First-principles data

Task: estimate the a collision-limit estimate on PBE0-D3(BJ) result for the gas-phase reaction WF6 → WF5 + F (remark: not checked against measurements).
Answer: upper-bound log10 k(p→∞) at 200 °C, with k in s⁻¹ -33.9, upper-bound log10 k(p→∞) at 300 °C, with k in s⁻¹ -24.7 and upper-bound log10 k(p→∞) at 400 °C, with k in s⁻¹ -18.2

Q: What does DD-r²SCAN give for the Al_Hf–F_O pair in o-hafnium dioxide (space group Pca2₁) (ground-state structure at each charge state q) (remark: not checked against measurements)?
A: The lowest principal value of the force dipole tensor at defect charge q = 0 (positive when it dilates the crystal) is -8.2 eV, the intermediate principal elastic dipole component, charge 0 (sign convention: positive = expansive) is -4.2 eV and the largest principal value of the elastic dipole tensor in charge state 0 (positive for lattice expansion) is 2.6 eV.

Task: estimate the PBE0-D3(BJ)//ωB97X-D3(BJ) result for O atom loss from gaseous GaOCl to form GaCl (remark: not checked against measurements).
Answer: dissociation energy at 0 K 2.93 eV

Task: estimate the r2SCAN meta-GGA result for hexagonal NiPRh (space group P6̄2m) (crystal structure from r2SCAN).
Answer: specific Sharvin conductance, (0001) plane 0.409 ×10¹⁵ S/m², specific Sharvin conductance, (101̄0) plane 0.414 ×10¹⁵ S/m², specific Sharvin conductance, (112̄0) plane 0.416 ×10¹⁵ S/m² and specific Sharvin conductance, (101̄1) plane 0.411 ×10¹⁵ S/m²

Q: What does scalar-relativistic Hartree-Fock give for a neutral F atom interacting with a neutral Bi atom in vacuum (lowest-energy electronic solution found, vs. two non-interacting atoms) (remark: not checked against measurements; lacks spin-orbit coupling, which matters here)?
A: The pair interaction energy at an interatomic distance of 1.5 Å is 5.298 eV, the pair interaction energy at an interatomic distance of 1.6 Å is 1.839 eV and the pair interaction energy at an interatomic distance of 1.8 Å is -1.228 eV.

Task: estimate the DD-RSH-CAM result for the S_O defect in rhombohedral yttrium oxide fluoride (space group R3̄m) (remark: a further charge may be stable).
Answer: highest thermodynamically stable charge state 6 e

Task: estimate the transition-state theory on ωB97M(2)//PBE0-D3(BJ) result for the gas-phase reaction Ta(NtBu)(OiPr)3 → Ta(NtBu)(OH)(OiPr)2 + propene (remark: not checked against measurements).
Answer: log10 of the HPL rate constant k∞ in s⁻¹ at 200 °C -14.3, log10 of the HPL rate constant k∞ in s⁻¹ at 300 °C -9.3 and log10 of the HPL rate constant k∞ in s⁻¹ at 400 °C -5.7

Q: What does optB86b-vdW give for a 0°-aligned MoS₂ bilayer undergoing interlayer slip from AbA-BcB to AbA-CaC stacking (layers pressed together at 4 GPa, registry given from bottom to top, anions as capital letters) (remark: not checked against measurements)?
A: The in-plane lattice constant held at the single-layer value is 3.161 Å, the change in the electrostatic potential discontinuity, top-side minus bottom-side vacuum is 219.3 mV, the switchable 2D polarization (half the absolute change in out-of-plane dipole moment per unit area) is 0.971 pC/m, the C11 (2D, monolayer) is 138.8 N/m and the C12 (2D, monolayer) is 32.5 N/m.